Relaxed structures from a DFT study of interstitial Na near the interface of HfO2/SiO2 on Si(001) (model 2)

They can include metastable forms and reference structures, such as a clean host or a free molecule. Learned potentials proposed many of the starting structures, and made any amorphous part.

A periodic cell (H4Hf33NaO130Si122, charge +1), relaxed in HSE06:
290
Lattice="10.8885 0 0 0 10.8885 0 -0.2638 -0.329 39.0348" pbc="T T T"
O 7.958 7.962 0.192
O 2.74 8.059 0.267
O 2.686 2.555 0.371
Si 7.366 1.631 0.64
Si 1.655 6.886 0.62
Si 9.025 9.145 0.574
Si 8.987 3.428 0.737
Si 6.848 6.858 0.681
Si 1.596 1.407 0.758
Si 3.753 3.7 0.823
Si 3.845 9.172 0.755
Si 10.781 8.006 1.753
Si 5.473 2.51 1.867
Si 8.035 5.223 1.918
Si 10.782 2.512 1.965
Si 8.093 10.744 2.029
Si 2.622 5.301 2.082
Si 5.373 8.01 2.079
Si 2.68 10.707 2.058
Si 9.467 6.62 3.21
Si 4.103 1.186 3.32
Si 1.212 3.925 3.349
Si 6.706 3.901 3.33
Si 1.221 9.322 3.274
Si 9.521 1.129 3.384
Si 4.031 6.613 3.411
Si 6.701 9.418 3.393
Si 2.67 2.558 4.634
Si 8.117 7.989 4.625
Si 8.104 2.533 4.66
Si 5.37 5.232 4.731
Si 10.766 5.294 4.683
Si 2.608 7.991 4.665
Si 10.84 10.659 4.728
Si 5.356 10.734 4.765
Si 1.33 1.175 6.013
Si 9.432 3.907 6.038
Si 1.27 6.629 6.034
Si 6.752 6.628 6.015
Si 3.965 9.343 6.05
Si 6.749 1.204 6.062
Si 3.992 3.893 6.068
Si 9.45 9.319 6.057
Si 10.833 2.536 7.356
Si 5.385 2.552 7.416
Si 2.629 5.274 7.398
Si 8.082 5.269 7.396
Si 5.357 7.97 7.369
Si 10.814 7.97 7.411
Si 2.638 10.71 7.415
Si 8.088 10.704 7.398
Si 4.023 1.174 8.743
Si 9.464 1.188 8.731
Si 1.278 3.9 8.741
Si 6.718 9.323 8.734
Si 6.736 3.927 8.781
Si 3.997 6.63 8.762
Si 9.445 6.613 8.756
Si 1.273 9.342 8.77
Si 2.668 2.55 10.073
Si 8.145 2.576 10.112
Si 10.788 5.242 10.101
Si 5.356 5.276 10.129
Si 2.644 7.997 10.139
Si 8.081 7.971 10.104
Si 5.367 10.685 10.083
Si 10.763 10.679 10.1
Si 1.271 1.176 11.355
Si 6.769 1.16 11.373
Si 1.234 6.61 11.445
Si 4.018 3.886 11.475
Si 6.734 6.627 11.487
Si 9.402 9.325 11.499
Si 4.026 9.364 11.496
Si 9.479 3.93 11.552
Si 5.45 2.483 12.745
Si 2.591 10.76 12.746
Si 0.027 2.509 12.8
Si 2.605 5.259 12.776
Si 10.745 7.931 12.844
Si 8.039 10.73 12.826
Si 8.051 5.281 12.911
Si 5.427 8.023 12.857
Si 3.974 1.239 14.071
Si 9.497 1.171 14.103
Si 4.008 6.612 14.076
Si 1.265 9.348 14.077
Si 1.375 3.843 14.222
Si 6.732 3.797 14.224
Si 9.344 6.679 14.34
Si 6.669 9.469 14.307
Si 4.962 4.88 15.294
Si 2.812 8.158 15.347
Si 3.394 3.103 15.402
Si 10.534 4.921 15.365
Si 10.657 10.525 15.421
Si 8.382 2.646 15.528
Si 4.878 10.527 15.52
Si 8.287 8.452 15.681
O 9.422 3.849 15.887
O 3.876 9.283 15.881
O 9.538 9.455 15.993
H 0.417 0.269 16.602
O 2.09 7.454 16.626
H 5.262 5.23 16.711
O 0.421 5.346 16.712
O 8.062 1.879 16.933
O 5.062 0.383 16.97
O 3.804 2.695 16.97
O 7.58 8.312 17.176
Si 1.182 6.476 17.508
Si 4.654 1.668 17.881
O 0.027 7.371 18.198
Si 7.612 1.444 18.427
O 2.116 5.625 18.53
O 7.59 10.694 18.509
O 6.088 2.043 18.582
Si 7.576 9.085 18.604
O 3.594 1.474 19.124
O 3.903 7.399 19.067
O 4.125 9.935 19.387
O 8.644 2.014 19.547
O 6.312 8.539 19.496
O 8.864 8.556 19.458
Si 10.345 7.894 19.595
Si 3.066 6.164 19.699
Si 4.739 8.528 19.858
Si 3.631 0.319 20.219
O 4.16 5.135 20.253
O 0.557 8.778 20.309
O 10.471 3.772 20.586
O 9.977 6.589 20.552
Si 9.644 2.37 20.802
O 6.764 5.792 20.755
O 2.019 6.559 20.905
O 2.226 -0.12 20.952
O 10.726 1.126 20.997
Si 5.409 5.093 21.274
O 4.227 8.354 21.409
O 4.592 0.671 21.454
Hf 8.247 6.723 21.644
O 5.584 3.549 21.675
Hf 1.967 8.499 21.701
Hf 0.23 5.232 21.81
O 6.99 10.489 21.822
Si 1.015 0.533 21.919
O 8.782 2.416 22.188
O 9.075 8.68 22.318
Si 5.641 0.204 22.547
O 6.79 7.928 22.613
Si 7.64 9.327 22.749
O 0.693 10.007 22.702
O 9.16 5.446 22.753
O 5.064 5.726 22.794
O 1.642 1.584 22.929
O 0.57 7.336 22.975
O -0.027 3.748 23.103
O 2.03 5.005 23.135
O 5.993 1.471 23.515
O 2.897 8.164 23.514
Hf 5.385 3.572 23.606
Hf 4.901 7.731 23.615
O 5.278 9.937 23.649
Hf 9.092 3.321 23.913
Hf 10.416 8.824 24.015
Hf 1.598 3.182 24.13
O 7.925 9.922 24.23
O 3.675 2.842 24.337
O 7.18 3.977 24.285
Hf 1.965 6.541 24.465
O 8.978 7.695 24.96
O -0.149 2.41 25.214
O 3.814 6.562 25.192
Hf 6.64 0.426 25.278
O 8.249 1.859 25.275
O 6.136 7.527 25.268
O 0.654 5.226 25.384
O 0.018 10.231 25.43
O 0.673 7.821 25.619
O 5.221 4.404 25.875
O 9.089 4.485 25.918
Hf 9.977 6.338 26.129
O 5.821 1.99 26.221
O 2.023 3.32 26.156
Hf 9.793 0.835 26.299
Hf 3.92 2.793 26.426
Hf 7.168 3.621 26.407
Hf 7.551 8.588 26.356
O 5.667 10.068 26.463
O 8.188 10.525 26.604
Hf 5.181 6.333 26.758
Hf 0.209 3.71 27.025
Hf 1.168 9.407 27.142
O 3.074 8.846 27.238
O 3.342 1.027 27.3
O 6.843 5.252 27.547
O 9.004 7.604 27.461
O 9.735 2.319 27.696
O 6.336 7.803 27.801
O 0.077 0.062 27.89
O 10.678 5.545 27.883
Hf 4.466 10.182 28.143
O 7.257 2.835 28.335
O 3.86 3.563 28.337
O 3.843 6.258 28.271
O 0.758 8.006 28.491
O 1.101 2.754 28.558
O 6.464 10.171 29.092
Hf 2.902 1.953 29.188
Hf 9.932 7.124 29.286
Hf 2.727 7.768 29.295
O 2.334 10.043 29.251
Hf 10.527 1.393 29.449
O 4.607 0.888 29.464
Hf 7.166 4.535 29.524
Hf 6.608 1.305 29.583
O 4.484 8.646 29.625
O 8.623 0.79 29.694
O 8.87 5.467 29.782
Hf 6.435 8.183 29.809
Hf 4.134 4.848 30.009
O 5.939 6.082 29.998
O 8.57 8.464 30.072
O 5.647 3.251 30.275
O 1.517 1.281 30.504
O 2.723 6.089 30.552
O 2.903 3.325 30.834
O 10.518 10.497 30.83
O -0.16 6.453 31.015
O 10.494 2.866 31.054
O 1.816 8.254 31.134
Hf 1.647 10.218 31.198
Hf 8.545 10.313 31.24
O 7.838 3.841 31.4
O 6.979 1.161 31.529
Hf 9.706 4.735 31.589
O 6.789 9.171 31.689
Hf 1.385 2.757 32.027
O 3.418 10.382 32.076
O 4.975 4.81 32.157
Hf 6.152 2.94 32.295
Hf 1.542 6.553 32.28
O 0.791 4.603 32.504
O 5.297 7.51 32.754
O 1.196 0.772 32.932
O 4.698 1.675 32.92
Si 4.725 6.043 33.211
Si 6.192 8.789 33.154
O 8.856 10.371 33.237
Si 4.208 0.189 33.257
O 9.014 5.369 33.316
O 3.155 6.215 33.411
O 0.56 7.609 33.635
O 5.399 10.08 33.78
O 7.398 8.476 34.201
O 6.527 3.231 34.273
Si 1.72 0.962 34.448
O 1.615 2.648 34.413
O 5.627 5.737 34.51
O 3.225 0.407 34.584
Si 8.567 9.559 34.599
Si 9.255 5.15 34.881
O 10.205 3.825 35.049
Si 0.029 7.655 35.137
Si 6.401 4.527 35.227
O 9.907 8.93 35.265
Na 6.089 1.211 35.554
Si 0.819 3.582 35.562
O 10.009 6.386 35.562
O 0.823 0.407 35.655
O 7.882 4.941 35.701
O 1.635 4.923 35.786
O 7.9 10.475 35.818
O 1.326 7.551 36.142
O 5.484 4.211 36.521
Si 1.938 6.179 36.78
O 0.769 2.663 36.888
Si 0.294 1.119 37.023
O 3.56 6.167 36.951
O 9.58 1.054 37.104
Si 8.405 -0.031 37.327
Si 4.688 5.166 37.572
O 7.137 0.717 38.061
O 1.157 5.878 38.177
O 8.983 9.617 38.179
O 0.902 0.436 38.337
H 9.088 3.477 38.38
O 5.781 6.028 38.384
O 3.945 4.087 38.484
H 4.205 9.441 38.577

A periodic cell (H8Hf66NaO260Si244, charge +1), relaxed in HSE06:
579
Lattice="10.8885 10.8885 0 -10.8885 10.8885 0 -0.2638 -0.329 39.0348" pbc="T T T"
O -2.935 7.975 0.204
O 7.955 7.975 0.199
O 2.738 8.066 0.27
O 2.733 18.956 0.274
O -8.209 13.451 0.368
O 2.679 13.459 0.372
Si 1.653 6.892 0.615
Si -1.866 9.155 0.577
Si 9.018 9.168 0.566
Si -3.527 12.524 0.639
Si 1.647 17.781 0.617
Si -1.913 3.432 0.743
Si -4.05 6.871 0.685
Si 6.843 6.873 0.678
Si 3.845 9.183 0.748
Si -9.308 12.307 0.746
Si 7.36 12.511 0.657
Si -1.903 14.327 0.738
Si -7.05 9.18 0.757
Si 1.596 12.305 0.75
Si -7.141 14.592 0.821
Si 3.756 14.598 0.816
Si -0.117 18.908 1.75
Si -0.11 8.013 1.756
Si -2.861 5.233 1.921
Si -5.42 13.4 1.871
Si 5.471 13.402 1.87
Si -2.859 16.123 1.918
Si -0.114 2.524 1.97
Si 8.091 10.749 2.05
Si -2.801 10.754 2.032
Si -0.107 13.41 1.965
Si 2.619 5.307 2.08
Si -5.523 8.021 2.088
Si 5.368 8.022 2.082
Si -8.221 10.718 2.051
Si 2.679 10.716 2.054
Si 2.62 16.196 2.079
Si -1.425 6.626 3.207
Si -1.423 17.517 3.206
Si 1.208 3.934 3.348
Si 1.218 9.335 3.269
Si -6.793 12.077 3.316
Si 4.101 12.082 3.318
Si -4.188 14.8 3.326
Si 1.21 14.824 3.347
Si 6.696 14.8 3.33
Si 1.213 20.221 3.27
Si 4.025 6.622 3.408
Si -4.192 9.427 3.395
Si 6.698 9.422 3.4
Si -1.372 12.029 3.383
Si 9.521 12.025 3.392
Si 4.022 17.509 3.413
Si -2.774 7.996 4.627
Si -8.221 13.453 4.635
Si 2.667 13.452 4.634
Si -2.775 18.879 4.63
Si -0.126 5.303 4.684
Si 2.603 8.002 4.664
Si -0.052 10.669 4.728
Si -2.79 13.433 4.661
Si 8.099 13.433 4.662
Si -5.523 16.131 4.731
Si 5.365 16.131 4.733
Si -0.127 16.191 4.682
Si 2.601 18.892 4.665
Si -0.048 21.556 4.734
Si -5.539 10.743 4.766
Si 5.35 10.742 4.766
Si -1.461 3.917 6.037
Si -4.141 6.637 6.015
Si 1.265 6.638 6.033
Si -6.928 9.353 6.05
Si 3.96 9.353 6.05
Si -9.559 12.07 6.016
Si 1.326 12.071 6.013
Si -1.46 14.806 6.037
Si -4.14 17.522 6.017
Si 1.264 17.527 6.033
Si -1.441 9.328 6.055
Si -4.146 12.102 6.061
Si 6.744 12.101 6.061
Si -6.899 14.79 6.066
Si 3.988 14.79 6.067
Si -1.441 20.215 6.056
Si -0.059 2.545 7.357
Si -2.81 5.28 7.399
Si 2.625 5.283 7.398
Si -5.535 7.98 7.372
Si -0.079 7.979 7.414
Si 5.353 7.979 7.371
Si -8.252 10.72 7.421
Si -2.804 10.713 7.399
Si 2.633 10.719 7.419
Si 8.084 10.712 7.399
Si -0.06 13.433 7.357
Si 5.38 13.449 7.419
Si -5.508 13.45 7.42
Si -2.81 16.165 7.401
Si 2.624 16.172 7.399
Si -0.079 18.866 7.416
Si 1.274 3.91 8.742
Si -4.174 9.334 8.735
Si 6.715 9.332 8.735
Si -6.868 12.072 8.748
Si -1.428 12.085 8.73
Si 4.019 12.071 8.745
Si 9.461 12.085 8.73
Si 1.273 14.798 8.742
Si -1.447 6.622 8.759
Si 3.994 6.638 8.763
Si 1.269 9.35 8.771
Si -4.156 14.822 8.784
Si 6.733 14.823 8.781
Si -1.447 17.51 8.76
Si 3.994 17.526 8.762
Si 1.27 20.238 8.771
Si -0.102 5.252 10.106
Si -2.813 7.98 10.11
Si 2.64 8.004 10.143
Si -5.523 10.695 10.089
Si -0.129 10.688 10.102
Si 5.364 10.694 10.087
Si -8.225 13.448 10.078
Si 2.663 13.448 10.077
Si -2.746 13.471 10.117
Si 8.142 13.472 10.114
Si -0.103 16.14 10.107
Si -5.535 16.173 10.133
Si 5.354 16.173 10.132
Si -2.813 18.868 10.11
Si 2.641 18.893 10.144
Si -0.129 21.576 10.102
Si 1.231 6.621 11.45
Si -9.622 12.073 11.357
Si -4.123 12.058 11.378
Si 1.266 12.073 11.357
Si 6.765 12.059 11.375
Si 1.232 17.509 11.45
Si -4.159 6.636 11.491
Si -1.49 9.337 11.502
Si -6.866 9.372 11.5
Si 4.022 9.372 11.499
Si -6.873 14.785 11.478
Si 4.015 14.785 11.477
Si -4.159 17.524 11.492
Si -1.49 20.225 11.501
Si -1.413 3.938 11.554
Si -1.412 14.826 11.555
Si 0.024 2.512 12.805
Si 2.603 5.269 12.781
Si -0.146 7.941 12.849
Si -2.855 10.741 12.833
Si 8.033 10.741 12.831
Si -8.303 10.771 12.752
Si 2.586 10.771 12.751
Si -5.44 13.381 12.752
Si 0.024 13.401 12.806
Si 5.449 13.381 12.751
Si 2.604 16.158 12.781
Si -0.146 18.83 12.849
Si -2.839 5.293 12.916
Si -5.467 8.03 12.864
Si 5.421 8.03 12.864
Si -2.839 16.181 12.917
Si 4.004 6.621 14.085
Si 1.261 9.357 14.08
Si -6.916 12.135 14.074
Si -1.396 12.066 14.107
Si 3.972 12.135 14.073
Si 9.492 12.066 14.105
Si 4.004 17.509 14.085
Si 1.261 20.246 14.08
Si 1.38 3.843 14.221
Si -4.155 14.697 14.226
Si 1.38 14.731 14.221
Si 6.733 14.697 14.225
Si -1.543 6.688 14.344
Si -4.223 9.476 14.309
Si 6.665 9.477 14.308
Si -1.543 17.576 14.344
Si -5.926 15.779 15.3
Si 4.963 15.779 15.299
Si -0.348 4.927 15.365
Si -8.082 8.168 15.356
Si 2.807 8.168 15.356
Si -0.236 10.533 15.426
Si -7.494 13.996 15.409
Si 3.395 13.996 15.408
Si -0.348 15.816 15.365
Si -0.237 21.422 15.425
Si -2.505 2.657 15.534
Si -6.012 10.537 15.525
Si 4.877 10.537 15.525
Si -2.505 13.546 15.535
Si -2.604 8.459 15.685
Si 8.284 8.459 15.684
O -1.461 3.857 15.89
O -7.017 9.294 15.886
O 3.872 9.294 15.885
O -1.461 14.745 15.891
O -1.354 9.464 15.998
O -1.354 20.353 15.998
O 2.083 7.472 16.636
H -10.475 11.168 16.605
H 0.415 11.168 16.605
O 2.084 18.361 16.636
H 5.268 5.241 16.716
O 0.431 5.353 16.708
H 5.268 16.129 16.715
O 0.43 16.242 16.709
O -2.831 12.782 16.938
O 8.056 12.783 16.937
O -5.829 11.283 16.973
O 5.059 11.282 16.972
O -7.091 13.591 16.978
O 3.798 13.591 16.977
O -3.315 8.32 17.176
O 7.573 8.321 17.175
Si 1.183 6.483 17.515
Si 1.184 17.371 17.516
Si -6.238 12.564 17.89
Si 4.65 12.564 17.889
O 0.021 7.364 18.206
O 0.024 18.252 18.209
Si -3.278 12.342 18.432
Si 7.61 12.343 18.432
O 2.123 5.632 18.53
O -3.307 10.704 18.504
O 7.583 10.705 18.503
O 2.125 16.519 18.53
Si -3.313 9.095 18.605
Si 7.576 9.095 18.604
O -4.803 12.943 18.586
O 6.085 12.942 18.586
O -6.983 7.407 19.07
O 3.907 7.406 19.069
O -7.296 12.368 19.131
O 3.591 12.367 19.13
O -2.016 8.579 19.446
O -6.762 9.942 19.388
O 4.124 9.941 19.387
O -2.015 19.469 19.443
O -2.244 2.022 19.549
O -4.574 8.545 19.497
O 6.314 8.547 19.497
O -2.244 12.909 19.549
Si -0.547 7.899 19.602
Si -0.547 18.788 19.603
Si 3.068 6.172 19.704
Si 3.069 17.061 19.704
Si -6.148 8.536 19.863
Si 4.741 8.535 19.862
Si -7.26 11.21 20.224
Si 3.628 11.21 20.224
O 4.163 5.145 20.258
O 0.559 8.781 20.309
O 4.163 16.035 20.26
O 0.559 19.67 20.31
O -0.421 3.785 20.582
O -0.922 6.597 20.56
O -0.422 14.674 20.582
O -0.923 17.486 20.562
Si -1.245 2.382 20.806
O -4.121 5.795 20.767
Si -1.245 13.27 20.807
O -4.12 16.683 20.765
O 2.019 6.566 20.906
O 2.018 17.455 20.905
O -0.161 1.138 21
O -8.665 10.773 20.954
O 2.224 10.773 20.956
O -0.16 12.028 21.002
Si -5.478 15.988 21.283
Si 5.409 15.99 21.286
O -6.659 8.364 21.412
O 4.23 8.362 21.411
O -6.298 11.56 21.459
O 4.593 11.56 21.455
Hf -2.639 6.719 21.669
Hf 1.961 8.505 21.713
O -5.309 14.443 21.679
O 5.577 14.444 21.683
Hf -2.639 17.605 21.671
Hf 1.961 19.393 21.712
Hf 0.233 5.238 21.819
O -3.899 10.484 21.801
O 6.99 10.484 21.799
Hf 0.234 16.125 21.82
Si -9.876 11.429 21.924
Si 1.014 11.429 21.926
O -2.109 2.428 22.187
O -2.11 13.316 22.188
O -1.808 8.671 22.303
O -1.808 19.559 22.301
Si -5.236 11.097 22.541
Si 5.653 11.095 22.54
O -4.093 7.936 22.625
O 6.796 7.935 22.623
Si -3.235 9.335 22.736
Si 7.654 9.335 22.734
O -10.203 10.014 22.703
O 0.686 10.014 22.704
O -1.715 5.447 22.774
O -5.822 5.737 22.802
O 5.068 5.735 22.799
O -1.714 16.333 22.777
O -9.241 12.475 22.932
O 1.648 12.474 22.936
O 0.571 7.348 22.978
O 0.571 18.236 22.978
O -0.02 3.738 23.093
O 2.028 5.015 23.136
O -0.019 14.623 23.09
O 2.028 15.903 23.134
O -7.985 8.174 23.52
O 2.904 8.173 23.52
O -4.877 12.365 23.501
O 6.011 12.363 23.5
Hf -5.983 7.73 23.627
Hf 4.906 7.731 23.623
Hf 5.392 14.448 23.616
Hf -5.498 14.451 23.613
O -5.583 9.95 23.658
O 5.304 9.947 23.654
Hf -1.788 3.324 23.92
Hf -1.787 14.213 23.92
Hf -0.483 8.837 24.031
Hf -0.483 19.725 24.029
Hf 1.603 3.189 24.131
Hf 1.604 14.078 24.133
O -2.916 9.955 24.197
O 7.972 9.953 24.196
O -3.701 3.98 24.283
O -7.212 13.724 24.333
O 3.675 13.725 24.335
O -3.702 14.867 24.283
Hf 1.963 6.551 24.471
Hf 1.963 17.439 24.471
O -1.916 7.703 24.968
O -1.916 18.59 24.964
O -0.142 2.413 25.214
O 3.816 6.56 25.191
O -0.143 13.301 25.216
O 3.815 17.451 25.192
O -4.749 7.528 25.277
O 6.14 7.524 25.273
Hf -4.236 11.305 25.266
Hf 6.654 11.306 25.267
O -2.633 12.748 25.274
O 8.257 12.748 25.272
O 0.654 5.229 25.38
O 0.033 10.238 25.437
O 0.652 16.114 25.374
O 0.032 21.125 25.436
O 0.668 7.824 25.618
O 0.668 18.711 25.618
O -1.796 4.488 25.915
O -5.667 15.284 25.871
O 5.221 15.286 25.87
O -1.798 15.374 25.916
Hf -0.911 6.341 26.134
Hf -0.912 17.226 26.129
O 2.031 3.328 26.154
O -5.066 12.872 26.195
O 5.823 12.875 26.19
O 2.031 14.219 26.156
Hf -1.091 0.837 26.301
Hf -1.09 11.725 26.303
Hf -3.717 3.619 26.407
Hf -3.348 8.582 26.384
Hf 7.539 8.581 26.38
Hf -6.967 13.668 26.426
Hf 3.922 13.67 26.429
Hf -3.718 14.503 26.405
O -5.207 10.061 26.459
O 5.682 10.06 26.456
O -2.693 10.519 26.594
O 8.197 10.517 26.591
Hf -5.708 6.323 26.766
Hf 5.179 6.323 26.763
Hf 0.213 3.711 27.028
Hf 0.214 14.598 27.03
O -7.806 8.831 27.238
O 3.085 8.827 27.234
Hf -9.709 9.418 27.161
Hf 1.185 9.418 27.163
O -7.546 11.899 27.289
O 3.344 11.903 27.291
O -4.044 5.25 27.541
O -1.893 7.595 27.47
O -4.045 16.133 27.544
O -1.895 18.476 27.464
O -1.154 2.325 27.692
O -1.153 13.211 27.697
O -4.567 7.799 27.815
O 6.321 7.792 27.808
O 0.076 0.068 27.891
O -0.206 5.544 27.881
O 0.073 10.953 27.895
O -0.203 16.431 27.877
Hf -6.414 10.165 28.141
Hf 4.475 10.165 28.144
O 3.838 6.237 28.267
O -3.641 13.71 28.326
O 7.249 13.714 28.323
O -7.025 14.429 28.336
O 3.866 14.437 28.335
O 3.843 17.135 28.269
O 0.756 8.002 28.486
O 0.752 18.892 28.488
O 1.104 2.748 28.552
O 1.106 13.631 28.552
O -4.425 10.158 29.09
O 6.46 10.155 29.084
O -8.569 10.041 29.233
O 2.327 10.035 29.23
Hf -7.994 12.82 29.185
Hf 2.906 12.829 29.192
Hf -0.958 7.124 29.295
Hf -8.164 7.753 29.292
Hf 2.726 7.753 29.293
Hf -0.963 18.011 29.293
Hf -0.373 1.391 29.455
Hf -3.721 4.518 29.531
O -6.283 11.762 29.455
O 4.608 11.761 29.455
Hf -0.361 12.279 29.457
Hf -3.722 15.411 29.524
O -6.413 8.64 29.633
O 4.478 8.633 29.628
Hf -4.282 12.183 29.582
Hf 6.609 12.186 29.585
O -2.268 11.675 29.689
O 8.618 11.671 29.673
O -2.021 5.469 29.778
Hf -4.463 8.167 29.833
Hf 6.432 8.171 29.829
O -2.016 16.34 29.774
Hf 4.131 4.826 30.01
O -4.946 6.073 29.998
O 5.935 6.061 29.994
Hf 4.139 15.717 30.024
O -2.326 8.457 30.079
O -2.326 19.338 30.066
O -5.239 14.12 30.274
O 5.649 14.125 30.272
O 2.721 6.073 30.548
O -9.377 12.16 30.503
O 1.518 12.159 30.503
O 2.72 16.966 30.543
O 2.904 3.304 30.831
O -0.372 10.493 30.826
O 10.507 10.499 30.822
O 2.899 14.204 30.827
O -0.16 6.449 31.015
O -0.162 17.332 31.012
O -0.394 2.86 31.051
O 1.818 8.246 31.123
O -0.392 13.746 31.054
O 1.814 19.136 31.125
Hf -9.262 10.211 31.194
Hf 1.655 10.214 31.208
Hf -2.342 10.311 31.24
Hf 8.523 10.325 31.264
O -3.039 3.814 31.373
O -3.051 14.719 31.398
O -3.91 12.04 31.528
O 6.998 12.013 31.523
Hf -1.193 4.728 31.588
Hf -1.18 15.615 31.588
O -4.104 9.184 31.69
O 6.791 9.163 31.677
Hf 1.379 2.749 32.028
Hf 1.389 13.633 32.033
O -7.486 10.395 32.063
O 3.396 10.4 32.09
O 4.966 15.692 32.149
O -5.922 15.668 32.154
Hf 1.542 6.548 32.276
Hf -4.735 13.815 32.296
Hf 6.14 13.793 32.323
Hf 1.546 17.43 32.274
O 0.793 4.599 32.499
O 0.793 15.483 32.501
O -5.582 7.501 32.71
O 5.33 7.465 32.696
O -9.713 11.652 32.929
O 1.159 11.659 32.929
O -6.176 12.546 32.948
O 4.666 12.555 32.871
Si -4.705 8.782 33.148
Si 6.187 8.765 33.142
Si -6.158 6.041 33.203
Si 4.73 6.028 33.194
O -2.036 10.373 33.237
O 8.857 10.35 33.236
O -1.879 5.386 33.303
Si -6.7 11.066 33.262
Si 4.214 11.073 33.29
O -1.876 16.244 33.312
O 3.162 6.215 33.399
O 3.159 17.115 33.398
O 0.568 7.62 33.626
O 0.566 18.48 33.625
O 5.359 10.013 33.746
O -5.519 10.055 33.783
O 7.403 8.443 34.172
O -3.498 8.478 34.198
O 6.563 14.233 34.188
O -4.355 14.117 34.272
O 1.598 2.641 34.409
Si -9.197 11.842 34.449
Si 1.705 11.84 34.443
O 1.608 13.531 34.406
O 5.623 5.727 34.5
O -5.274 5.782 34.517
Si 8.548 9.544 34.607
Si -2.325 9.557 34.597
O -7.691 11.281 34.58
O 3.192 11.272 34.576
Si -1.649 5.159 34.871
Si -1.631 16.031 34.878
O -0.697 3.833 35.028
O -0.683 14.705 35.047
Si 0.032 7.656 35.127
Si 0.027 18.537 35.126
Si -4.492 4.553 35.219
Si -4.485 15.415 35.223
O -0.978 19.803 35.238
O -0.986 8.927 35.26
O -0.87 6.385 35.546
Na -4.797 12.085 35.509
Si 0.797 3.58 35.555
O 0.792 11.299 35.648
Si 0.822 14.467 35.557
O -0.872 17.262 35.556
O -3.013 4.986 35.705
O -10.095 11.296 35.656
O -3.005 15.828 35.699
O 1.627 4.914 35.786
O 7.901 10.401 35.837
O -2.99 10.475 35.818
O 1.634 15.81 35.787
O 1.327 7.549 36.135
O 1.322 18.441 36.134
O -5.4 15.104 36.521
O 5.482 15.148 36.515
Si 1.932 6.175 36.773
Si 1.931 17.071 36.776
O 0.735 2.666 36.881
O 3.554 6.161 36.95
O 0.765 13.555 36.888
Si 0.244 1.124 37.017
Si 0.286 12.014 37.019
O 3.548 17.076 36.96
O -1.351 1.064 37.102
O -1.318 11.953 37.115
Si -2.489 10.863 37.327
Si 8.352 10.862 37.313
Si 4.688 5.169 37.569
Si 4.686 16.075 37.565
O -3.758 11.605 38.065
O 7.133 11.568 38.135
O 1.153 5.886 38.175
O -1.909 9.622 38.181
O 8.987 9.638 38.188
O 1.145 16.778 38.176
O -10.014 11.342 38.333
O 0.894 11.332 38.337
H -1.802 3.489 38.392
O 5.776 6.035 38.385
O -5.124 6.059 38.393
H -1.8 14.38 38.383
O 3.953 4.088 38.486
O 3.946 15.004 38.493
H -6.685 9.448 38.582
H 4.205 9.449 38.572
